Calculations on Zn diffusion along the Σ5 (310)[001] symmetric tilt grain boundary in fcc Rh with DFT (r2SCAN) (remark: this method missed its lab check) yield a total activation energy for diffusion along [001] of 2.11 eV.
Calculations on Ti diffusion along the (11-23)[1-100] symmetric tilt grain boundary in hcp Ru with DFT-PBEsol (remark: the same calculation in r2SCAN missed its lab check) yield a total activation energy for diffusion along [1-100] of 2.75 eV.
With RPBE, we obtain for diffusion of H along the Ru(0001)–TiN(111) coincidence boundary, TiN being N-terminated (coincidence-site match of 16:13 surface cells, θ = 13.9°, TiN strain 0.3%, 0.3%) (remark: the same calculation in r2SCAN missed its lab check; an idealized interface) a total activation energy for diffusion along [2-1-10] of 0.63 eV, a total activation energy for diffusion along [01-10] of 0.63 eV, an activation energy difference relative to bulk diffusion, along the easiest direction of 0.13 eV and a Qgb − Qv + E_seg (minimum over directions, E_seg < 0 for segregation) of 0.16 eV.
With RPBE, we obtain for intergranular diffusion of Ti along the Σ5 (210)[001] symmetrical tilt boundary in fcc Al (remark: the same calculation in r2SCAN missed its lab check; may depend on the cell's width) a total activation energy for diffusion along [001] of 1.23 eV, a total activation energy for diffusion along [1-20] of 1.37 eV, an activation energy difference relative to bulk diffusion, along the easiest direction of -0.83 eV and a Qgb − Qv + E_seg (minimum over directions, E_seg < 0 for segregation) of -0.94 eV.
Calculations on Sn diffusion in Cu (bulk) with RPBE (remark: the same calculation in r2SCAN missed its lab check) yield a total activation energy for diffusion of 1.46 eV.
Calculations on W diffusion along the Σ9 (221)[1-10] STGB in bcc Mo with DFT (r2SCAN) (remark: this method missed its lab check) yield a total activation energy for diffusion along [1-10] of 1.72 eV, a total activation energy for diffusion along [11-4] of 2.83 eV, an activation energy difference relative to bulk diffusion, along the easiest direction of -3.00 eV and a Qgb − Qv + E_seg (minimum over directions, E_seg < 0 for segregation) of -2.99 eV.
With DFT-PBEsol, we obtain for In diffusion in Ir (bulk) (remark: the same calculation in r2SCAN missed its lab check) a total activation energy for diffusion of 4.28 eV.